cubic ordered Ga0.25Al0.75P in P-43m, Sc_Ga, ordered alloy | r2SCAN | distance from the Sc atom to its nearest neighbour, P (charge 0) 2.53 Å | displacement of the Sc atom from the lattice site (charge 0) 0.01 Å